Computed values

O vacancy near the amorphous Al2O3/amorphous InGa3Zn2O8 interface, 5.0 Å into the amorphous InGa3Zn2O8 from interface 2, at a site bonded to 2 Ga + 2 Zn by HSE (remark: one site in one model; this method missed its lab check) -> isotropic part of the 67Zn hyperfine tensor at the atom with the largest spin, charge state +1 349.3 MHz